| compound | system | functional | remark | result |
|---|---|---|---|---|
| clean Ag(111) single-crystal surface | ordered monolayer of the phosphonic acid C11H26NO3P (R-PO(OH)2 → RPO3H* + ½ H2, R = 11-aminoundecyl), areal density 3.47 nm⁻², 1-molecule supercell | rev-vdW-DF2 | - | number of gauche dihedrals in the tail chains 0 per cell; mean number of surface anchoring bonds 3 per molecule; average O–Ag bond length (molecule–surface) 2.40 Å |
| bare tetragonal SrTiO3(001), SrO-ended | ordered monolayer of the phosphonic acid C10H6F17O3P (R-PO(OH)2 → RPO3H* + H*, R = 1H,1H,2H,2H-perfluorodecyl, H* on a surface anion), areal density 1.65 nm⁻², 1-molecule supercell | rev-vdW-DF2 | protons moved, so the layer isn't quite the equation's product | number of gauche dihedrals in the tail chains 1 per cell; mean number of surface anchoring bonds 5 per molecule; average O–Sr bond length (molecule–surface) 2.58 Å |
| clean Al(111) single-crystal surface | ordered monolayer of the phosphonic acid C11H25O4P (R-PO(OH)2 → RPO3H* + ½ H2, R = 11-hydroxyundecyl), areal density 4.84 nm⁻², 1-molecule supercell | rev-vdW-DF2 | - | number of gauche dihedrals in the tail chains 0 per cell; mean number of surface anchoring bonds 2 per molecule; average O–Al bond length (molecule–surface) 1.96 Å |
| clean NiAl(110) surface | ordered monolayer of the phosphonic acid C4H11O3P (R-PO(OH)2 → RPO3H* + ½ H2, R = butyl), areal density 3.46 nm⁻², 2-molecule supercell | rev-vdW-DF2 | - | number of gauche dihedrals in the tail chains 0 per cell; mean number of surface anchoring bonds 2 per molecule; average O–Al bond length (molecule–surface) 1.90 Å |
| uncovered β-Ga$_2$O$_3$ (010) surface | ordered monolayer of the carboxylic acid C19H38O2 (R-COOH → RCOO* + H*, R = octadecyl, H* on a surface anion), areal density 4.37 nm⁻², 3-molecule supercell | rev-vdW-DF2 | - | number of gauche dihedrals in the tail chains 0 per cell; mean number of surface anchoring bonds 1.67 per molecule; average O–Ga bond length (molecule–surface) 1.99 Å |
| clean AlN(10$\bar{1}$0) surface | ordered monolayer of the carboxylic acid C19H38O2 (R-COOH → RCOO* + H*, R = octadecyl, H* on a surface anion), areal density 3.24 nm⁻², 1-molecule supercell | rev-vdW-DF2 | - | number of gauche dihedrals in the tail chains 0 per cell; mean number of surface anchoring bonds 2 per molecule; average O–Al bond length (molecule–surface) 1.89 Å |
| bare WC(0001), ending in W | ordered monolayer of the carboxylic acid C19H38O2 (R-COOH → RCOO* + ½ H2, R = octadecyl), 4.55 molecules per nm², 1 per cell | rev-vdW-DF2 | a carboxylate has bent over, and binds through its carbon too | number of gauche dihedrals in the tail chains 0 per cell; mean number of surface anchoring bonds 5 per molecule; average O–W bond length (molecule–surface) 2.01 Å; average C–W bond length (molecule–surface) 2.49 Å |
| bare θ-TaN(0001), ending in Ta | ordered monolayer of the carboxylic acid C5H10O2 (R-COOH → RCOO* + ½ H2, R = butyl), 4.48 molecules per nm², 1 per cell | rev-vdW-DF2 | a carboxylate has bent over, and binds through its carbon too | number of gauche dihedrals in the tail chains 0 per cell; mean number of surface anchoring bonds 9 per molecule; average O–Ta bond length (molecule–surface) 2.29 Å; average C–Ta bond length (molecule–surface) 2.48 Å |